Computed values

crystal  space group  case  method  result
ordered Ge$_{0.5}$Si$_{0.5}$O$_2$  P321, #150  -  DFT-r2SCAN  average volume per atom 16.7 A^3/atom
tantalum nitride (TaN)  F$\bar{4}$3m, #216  at the lattice parameters of HfN  optB88-vdW  density of electronic states g(E) within roughly 0.2 eV on either side of the Fermi level 0.721 states/eV per atom; average electron speed at the Fermi level 3.570 10⁵ m/s